First-principles data

With GGA-PBEsol, we obtain for randomly distributed Br_Ta substitutional defects in Ta [Im-3m, No. 229] (concentration of 3.0 per 100 host sites) a root-mean-square displacement of atoms from their ideal lattice positions of 0.08 Å and a maximum principal strain across cells, referenced to the volume-matched perfect crystal, with an uncertainty of up to 2 percentage points of 0.2 %.

With GGA-PBEsol, we obtain for randomly distributed W_Rh substitutional defects in AlRh [Pm-3m, No. 221] (11.8 defects per 100 lattice sites, i.e. 24% of the Rh sublattice) a root-mean-square displacement of atoms from their ideal lattice positions of 0.12 Å and a maximum principal strain across cells, referenced to the volume-matched perfect crystal, with an uncertainty of up to 2 percentage points of 0.5 %.